1. a-HfO2 with OH at 6.7 per nm², then bromine-substituted (Br for OH, 3.3 per nm²), recoil ejection of Br from the surface, Br recoil perpendicular to and away from the surface, site 2.00 Å below the outermost atom, 2 Br–Hf surface bonds, cell area 1.19 nm², 0 K: r²SCAN molecular dynamics (remark: not checked against measurements; it probably comes clear as an ion, and the cost of making it neutral is counted; a learned potential made the glass) threshold recoil energy Eth 6.19 eV, recoil-threshold to frozen-atom-removal energy ratio 1.19
2. rutile GeO2 (P42/mnm) doped with Ti on 2.08% of the Ge sites (7.5×10²⁰ cm⁻³), periodic neutral impurities, r2SCAN lattice of the undoped host: r2SCAN (remark: not checked against measurements) average relative lattice constant change expected on relaxing the supercell 0.090 %, c-axis lattice strain upon cell relaxation 0.084 %, lattice strain perpendicular to the c axis upon cell relaxation 0.094 %, linear lattice dilation per unit dopant density 1.21 Å3, computed lattice-strain contribution to the doping-induced band gap change -0.037 eV
3. Cu diffusion along the Σ11 (113)[1-10] symmetric tilt grain boundary in fcc Ir: r2SCAN (remark: this method missed its lab check) activation energy for migration of the Cu–vacancy pair on Ir sites along [1-10] 1.31 eV, activation energy for migration of the Cu–vacancy pair on Ir sites along [33-2] 2.39 eV
4. one N atom replacing one O atom in amorphous Ga-Zn oxide (Ga:Zn atomic ratio 1:1), at the oxygen site bound to gallium at 1.85 and 1.89 Å and to zinc at 2.12 and 2.25 Å prior to defect formation: HISS (remark: a learned potential made the glass; not checked against measurements, and a related check on crystals missed; a single hole may be bound too weakly; one site in one model) donor level (+1/0) below Ec 2.36 eV, acceptor level (0/−1) below Ec 1.72 eV, donor level (+1/0) above Ev 1.40 eV, acceptor level (0/−1) above Ev 2.03 eV